DFT results

Crystal; Space group; System; Method; Result
NiRhPt14; Amm2; -; r2SCAN; computed band gap with spin-orbit coupling 0.00 eV
Ag2Au5Al2; C2/m; -; r2SCAN; bulk modulus 116 GPa
La6Bi2As3Te; C2/m, monoclinic; -; r2SCAN+rVV10; bulk modulus 64 GPa
Hf2AuSb3; P-4m2; -; r2SCAN; "nearest neighbours (Au–Sb) 2.82 Å; nearest neighbours (Hf–Sb) 2.97 Å"
ZnBrCl; Cmc2_1, orthorhombic; -; r2SCAN+rVV10 shifted to the HSE06 gap; "refractive index at 589 nm (along a) 1.87; refractive index at 589 nm (along b) 1.84; refractive index at 589 nm (along c) 1.81"
Ca3ScAl8; R3m, rhombohedral; -; r2SCAN; "shear modulus 51.2 GPa; Young's modulus 123 GPa; Poisson ratio 0.20; density 2.60 g/cm³; hydrostatic bulk modulus 68.0 GPa; universal anisotropy index 0.00"
CaIrPdGe2; I-4m2; -; r2SCAN; resistivity times mean free path along worst axis 18.5 ×10⁻¹⁶ Ω m²
Pd3CuGa; Cmcm, orthorhombic; -; r2SCAN; resistivity times mean free path along worst axis 14.9 ×10⁻¹⁶ Ω m²
Ba2Mg6Sn3; P-62m, hexagonal; 119Sn Mössbauer spectrum; r2SCAN; "isomer shift against CaSnO3 or SnO2 (Sn) 1.89 mm/s; quadrupole splitting (Sn) 0.58 mm/s; field gradient Vzz (Sn) -6.95 ×10²¹ V/m²; field gradient's asymmetry (Sn) 0.23"
Cs3O(NO2); I4cm, tetragonal; -; r2SCAN; computed band gap 0.12 eV
Lu2WO6; P2/c, monoclinic; -; GW (G0W0 from r2SCAN); "computed least direct gap 5.18 eV; quasiparticle weight at valence top 0.77; quasiparticle weight at conduction bottom 0.80; computed band gap with spin-orbit coupling 5.02 eV; computed least direct gap with spin-orbit coupling 5.02 eV"
Y4RuRh; C2/c; -; r2SCAN; "colour CIELAB (L*) 75; colour CIELAB (a*) 0.00; colour CIELAB (b*) -3; colour CIELAB (C*) 3"
Cs3Zr2I9; P63/mmc; -; r2SCAN+rVV10; distance to the next valence band 0.00 eV
CsLiThBr6; P-31c, trigonal; -; HSE06; "computed least direct gap 5.65 eV; computed band gap with spin-orbit coupling 5.46 eV; computed least direct gap with spin-orbit coupling 5.49 eV"
RbV2MoO8; P-1, triclinic; -; r2SCAN+U; "mean Bader basin volume (Rb) 27.3 Å³; mean Bader basin volume (V) 7.8 Å³; mean Bader basin volume (Mo) 9.2 Å³; mean Bader basin volume (O) 17.5 Å³"
LaTiSbO6; Pna2_1, orthorhombic; -; r2SCAN; "mean Bader charge (La) 2.24 e; mean Bader charge (Ti) 2.36 e; mean Bader charge (Sb) 3.09 e; mean Bader charge (O) -1.28 e"